Calculated properties

compound	symmetry	method	calculated Eg [eV]
pseudo-Ruddlesden–Popper Li₂SrNb₂O₇	Cmc2₁, No. 36	DFT-r2SCAN	2.53
Si₂As₂S	Cc, No. 9	DFT-HSE06	2.05
Li₃Mg₂BiTe₂	I4̄m2, No. 119	DFT-HSE06	2.16
Y6TeO12	R-3	DFT-HSE06	4.75
SrYScO₄	P4₁22, No. 91	DD-r2SCANH with spin-orbit coupling	6.61
K5NO4(NO3)2	Imm2	DFT-HSE06	3.34
ThCr2Si2-type SrCo₂Si₂	I4/mmm, No. 139	DFT-PBE	0.00
Cs₂CdO₂	I4/mmm, No. 139	DD-r2SCANH with spin-orbit coupling	4.43